Simulation summary

transition-state theory on r2SCAN+rVV10 gives the etch step (*O)SiF3 + HCl(g) → *OH + SiClF3(g) (HCl breaking the last Si-O back bond; once the site has reacted with 2 HF) on α-cristobalite SiO2(101) surface with 4.9 NH2 groups per nm² (1.63 nm² surface cell) (remark: this method missed its lab check on barriers; a higher saddle may lie on the way; a proton is already shared or passed in the adsorbed state; the surface is metastable, as it has a lower form) a log₁₀[k(25 °C)/s⁻¹] for reaction from the adsorbed complex of -15.8, a log₁₀[k(250 °C)/s⁻¹] for reaction from the adsorbed complex of -3.5 and a log₁₀[k(600 °C)/s⁻¹] for reaction from the adsorbed complex of 3.1.
transition-state theory on r2SCAN+rVV10 predicts that the etch step (*N)2(*NH)SiH + H2O(g) → (*N)2SiH(OH)···*NH2 (H2O adding across the Si-N back bond (to *NH)) on NH2/NH-terminated β-Si3N4(0001) (6.0 NH2/nm², 6.0 NH/nm²) (1.50 nm² surface cell) (remark: this method missed its lab check on barriers) has a log₁₀[k(25 °C)/s⁻¹] for reaction from the adsorbed complex of -14.9, a log₁₀[k(250 °C)/s⁻¹] for reaction from the adsorbed complex of -3.1 and a log₁₀[k(600 °C)/s⁻¹] for reaction from the adsorbed complex of 3.1.
transition-state theory on r2SCAN+rVV10 predicts that the etch step (*Ge)2(*GeH)Ge(OH) + H2O(g) + H2O(g) → (*Ge)(*GeH)Ge(OH)2 + *GeH + H2O(g) (H2O breaking the Ge-Ge back bond, with a second H2O as the proton's relay) on (100) germanium with a 2×1 dimer reconstruction and every dimer atom singly H-terminated (1.28 nm² surface cell) (remark: this method missed its lab check on barriers) has a log₁₀[k(25 °C)/s⁻¹] for reaction from the adsorbed complex of -17.7, a log₁₀[k(250 °C)/s⁻¹] for reaction from the adsorbed complex of -5.2 and a log₁₀[k(600 °C)/s⁻¹] for reaction from the adsorbed complex of 1.5.